Calculations on rhombohedral In2Al2PSb3 in R3m with r2SCAN meta-GGA yield a lowest ω_opt(Γ) (< 0 if imaginary) of 33.05 cm^-1.
With HSE06 hybrid DFT, we obtain for orthorhombic Sr2Ru4Ge2AsP in Amm2 a mean atomic volume of 19 Å^3/atom.
Calculations on cubic MgPdTe in F-43m with DFT-LDA yield a mean atomic volume of 20 Å^3/atom.
Calculations on trigonal ordered NbS0.75Se1.25 in P3m1 (uniaxial strain ε = -2.4% along [1-100]) with HISS yield an average DOS within approximately ±0.4 eV of the Fermi level of 0.590 states/eV per atom.
Calculations on BeCd3S2Se2 in R3m (+1% biaxial strain in the (10-10) plane) with r2SCAN meta-GGA (remark: doubtful) yield an average electronic part of the relative permittivity of 5.845 and a polarization-averaged long-wavelength refractive index of 2.418.
With EAM (force field), we obtain for tetragonal W5TaAl2 in P-4m2 a lowest ω_opt(Γ) (< 0 if imaginary) of 110.4 cm^-1.
Calculations on tetragonal Hf2Sn in I4/mmm with HSE06 hybrid DFT yield a mean atomic volume of 22 Å^3/atom.
With MACE-MPA-0+D3(BJ) (machine-learned potential), we obtain for LuGaO3 in R-3c a formation energy of -2.9 eV/atom.
Calculations on tetragonal IrIn2 in I4/mcm with PET-OMat-S (machine-learned potential) yield a mean atomic volume of 21 Å^3/atom.
With EAM (force field), we obtain for tetragonal NiCu4 in I4/m (+2.4% (001) biaxial strain) a ΔE vs. the undeformed cell of 4.963 meV per atom and a mean in-plane stress σ_∥ (positive = tensile) of 2.575 GPa.
With PET-OMat-S (machine-learned potential), we obtain for hexagonal Cr2InB in P63/mmc (remark: without LO-TO splitting) a highest Γ-point phonon frequency of 714 cm^-1.
With DFT (PBEsol), we obtain for tetragonal MgAg2ZrSe4 in I-42m (remark: doubtful) a harmonic mean of the directional hole effective masses of 2.281 m_0.
Calculations on tetragonal ordered Ga0.5Al0.5N in P-4m2 with r2SCAN meta-GGA (remark: without LO-TO splitting) yield a highest Γ-point phonon frequency of 792 cm^-1.
With DFT (PBEsol), we obtain for monoclinic AlZn in Cm an EPC constant λ of 0.458 and a mean free path l_e of conduction electrons at room temperature of 15.44 nm.
With HSE06 hybrid DFT, we obtain for tetragonal Pd4Zn2AgSn in P4/mmm (at the lattice parameters of Pd4Zn2InSn) an average DOS within approximately ±0.2 eV of the Fermi level of 0.310 states/eV per atom.
With DFT (PBEsol), we obtain for monoclinic Cs2HgPbS4 in C2 a mean atomic volume of 32 Å^3/atom.